Computed values

MnSeF (P3m1), +0.75% shear strain between [11-20] and [1-100]
functional: DFT (LDA)
magnetization M: 1.33 μB per atom

B2AsN (P-4m2)
functional: DFT-PBEsol
atomic volume: 9.5 Å³/atom

Hf3ZrSn2C2 (P3m1)
functional: DFT-r2SCAN
theoretical density: 10.53 g cm⁻³
average nearest-neighbour interatomic distance: 2.479 Å
unit-cell parameter a: 3.347 Å
lattice constant c: 14.44 Å
average distance from the Sn site to its 12 nearest neighbors: 3.207 Å

intermetallic In3AlBi4 (Pm), on the lattice of In3AlSb4
functional: DFT-r2SCAN
average nearest-neighbour interatomic distance: 2.757 Å
average distance from the Bi site to its 4 nearest neighbors: 2.798 Å

Ba4H4AtCl3 (I4mm)
functional: WC
remark: doubtful: it includes the strain energy of another functional's geometry
energy relative to the composition-weighted average of BaHAt and BaHCl in their P4/nmm forms: 43.17 meV per atom

gadolinium gallium oxide (GdGa3O6) (R3), -1.2% uniaxial strain along [0001]
functional: PET-OMat-S (machine-learned potential)
softest optical mode frequency at q = 0 (negative if unstable): 121.9 cm-1

intermetallic MgCd3Zr4Zn4 (I4mm)
functional: SOGGA11
heat of formation: -0.12 eV/atom

cesium silver oxide (CsAgO2) (C2/c)
functional: r2SCAN+D4
remark: doubtful
me*: 2.31 m₀

magnesium copper aluminum selenide (Mg2CuAlSe4) (I-42m)
functional: PBEsol+D3
atomic volume: 23.5 Å³/atom

intermetallic LaPtNi (Imma)
functional: r2SCAN+SOC
density of states within about 0.2 eV of the Fermi energy: 0.490 states/eV per atom

K2Lu4TaNbO12 (Cm)
functional: DFT-r2SCAN
orientationally averaged electronic relative permittivity εr,∞: 3.859
static refractive index n(0) averaged over directions: 1.964

MgZnO2 (P63mc), at 6 GPa
functional: DFT-PBEsol
remark: without LO-TO splitting
highest-frequency Γ mode without LO–TO splitting: 662 cm-1

CsRbIn2I6 (Cm)
functional: DFT-r2SCAN
atomic volume: 54.5 Å³/atom

2H-ZnS, at 2 GPa
functional: DFT-PBEsol
softest optical mode frequency at q = 0 (negative if unstable): 67.12 cm-1
average lattice thermal conductivity at room temperature: 43.95 W/(m·K)
phonon thermal conductivity perpendicular to the c-axis at room temperature: 43.75 W/(m·K)
c-axis lattice thermal conductivity at room temperature: 44.35 W/(m·K)
direction-averaged lattice contribution to the thermal conductivity at room temperature with every element isotopically pure: 51.20 W/(m·K)
observed: ZnS (cubic, F-43m) at ambient pressure: thermal conductivity 0.27 W/(cm K) (300 K); ZnS (phase not stated) at ambient pressure: thermal conductivity 0.27 W/(cm K) (300 K, pulse method); ZnS (wurtzite, P63mc) at ambient pressure: thermal conductivity 27 W/(m K) (in the basal plane)

Hf5BN4 (I4/m), at 3 GPa
functional: HSEsol
density of states within about 0.2 eV of the Fermi energy: 0.207 states/eV per atom

intermetallic CaMgZnAl (F-43m), at 6 GPa
functional: DFT-PBEsol
remark: without LO-TO splitting
highest-frequency Γ mode without LO–TO splitting: 296 cm-1

Co3Ga2Al (P4/mmm)
functional: PET-OMat-S (machine-learned potential)
atomic volume: 11.8 Å³/atom

Ca2ScNbO6 (Fm-3m)
functional: DFT-HSE06
softest optical mode frequency at q = 0 (negative if unstable): -227.3 cm-1

Cu2CdSnSeTe3 (Cm)
functional: MACE-MPA-0 (machine-learned potential)
atomic volume: 29.7 Å³/atom

strontium copper germanide (SrCuGe) (P6_3/mmc), -0.8% biaxial strain in the (11-20) plane
functional: DFT-PBEsol
density of states within about 0.2 eV of the Fermi energy: 0.820 states/eV per atom
strain energy per atom: 0.909 meV per atom
mean in-plane normal stress in the tension-positive convention: -0.656 GPa

RuRhPtAl3 (Amm2)
functional: TM
density of states within about 0.2 eV of the Fermi energy: 0.218 states/eV per atom

intermetallic GaZn5 (P-3m1), on the lattice of GaAl5
functional: DFT-HSE06
density of states within about 0.2 eV of the Fermi energy: 0.298 states/eV per atom

intermetallic TiZn3 (P6_3/mmc)
functional: BLYP
remark: doubtful: it includes the strain energy of another functional's geometry
heat of formation: -0.20 eV/atom

intermetallic InLaPt2Al2 (P-3m1)
functional: DFT-PBEsol
B0: 110 GPa

cadmium beryllium telluride (Cd4BeTe5) (R3m), +1% uniaxial strain along [0001]
functional: DFT-r2SCAN
strain energy per atom: 0.640 meV per atom
uniaxial stress (tension positive): 0.627 GPa

Tl2ZnGeS4 (I-42m)
functional: r2SCAN+SOC
reciprocal of the direction-averaged inverse hole effective mass: 0.766 m₀

AgGaTe2O8 (C2/m), on the lattice of AgInTe2O8
functional: DFT-HSE06
remark: without LO-TO splitting
highest-frequency Γ mode without LO–TO splitting: 866 cm-1

Cd6Te4SSe (Cm)
functional: SevenNet-0 (machine-learned potential)
B0: 37 GPa

Na3Ag2AuF6 (C2/m), +0.8% biaxial strain in the (001) plane
functional: DFT-PBEsol
atomic volume: 15.2 Å³/atom

intermetallic Zr5TiSn2 (I4/mmm)
functional: PET-OMat-S (machine-learned potential)
atomic volume: 21.7 Å³/atom

BaSrSc2Te6 (Cm)
functional: DFT-r2SCAN
atomic volume: 37.9 Å³/atom

rock salt MgTe
functional: DFT-PBEsol
theoretical E_gap: 0.43 eV
observed: MgTe (phase not stated): band gap 3.49 eV